IrCu$_{2}$Al$_{3}$ (Cmmm), +3.6% biaxial strain in the (001) plane
functional: r2SCAN meta-GGA
calculated electronic band gap: 0.00 eV

ordered Sn$_{0.625}$Ge$_{0.375}$ (Cm), +3% uniaxial strain along [010]
functional: DFT (PBEsol)
calculated electronic band gap: 0.00 eV

ScB$_{2}$N$_{3}$ (P3m1)
functional: HSE06 hybrid DFT
calculated electronic band gap: 2.53 eV

AuTlSeTe (P3m1), at 2 GPa
functional: WC
calculated electronic band gap: 0.00 eV

NbTi3Si4 (Pmmm), +2.4% biaxial strain in the (001) plane
functional: DFT (PBE)
calculated electronic band gap: 0.00 eV

tetragonal PbTiO3 (P4mm), -1.2% biaxial strain in the (100) plane
functional: GLLB-SC
calculated electronic band gap: 3.37 eV

MgZn$_{3}$SeTe$_{3}$ (P3m1), at 3 GPa
functional: DFT (PBEsol)
calculated electronic band gap: 0.60 eV

Hf$_{3}$W$_{3}$Si$_{2}$C$_{4}$ (P3m1), on the lattice of Hf3W3Al2C4
functional: SCAN
calculated electronic band gap: 0.00 eV

CuSnO2, sheet, +1.6% uniaxial strain in its plane, at right angles to a shortest lattice vector, other dimensions held
functional: DFT (PBEsol)
calculated electronic band gap: 0.00 eV

chalcopyrite CuGaSe$_{2}$, +1% uniaxial strain along [110]
functional: DFT (PBEsol)
remark: doubtful: the gap is so narrow that the bands may be crossed or inverted
calculated electronic band gap: 0.12 eV
measured: unstrained CuGaSe2 (I-42d): band gap = 1.6 eV

LiGaAsCl (I212121), -1% biaxial strain in the (010) plane
functional: RPBE
calculated electronic band gap: 1.33 eV

Zr$_{3}$GeO$_{8}$ (P-43m)
functional: HSE06@PBE
calculated electronic band gap: 6.12 eV

In$_{2}$GaAlO$_{6}$ (P-6m2), -2.25% biaxial strain in the (0001) plane, other dimensions held
functional: DFT (PBEsol)
calculated electronic band gap: 1.87 eV

SnGe$_{13}$ (Cm), -3% biaxial strain in the (010) plane
functional: RPBE+SOC
calculated electronic band gap: 0.00 eV

B$_{6}$N$_{5}$P (Cm), +1.6% biaxial strain in the (001) plane
functional: rev-vdW-DF2
calculated electronic band gap: 0.00 eV

ordered Ta$_{0.5}$Nb$_{0.5}$Co$_{2}$ (F-43m), spins alternating (001) planes
functional: DFT-LDA
calculated electronic band gap: 0.00 eV